First-principles data

CaFeF5 (space group C2/c, no. 15) by r2SCAN+U -> maximum altermagnetic spin splitting 0.12 eV, avg. altermagnetic splitting ΔE_avg 0.027 eV, energy by which the lowest altermagnetic ordering is favored over its best non-AM competitor -0.3 meV per magnetic atom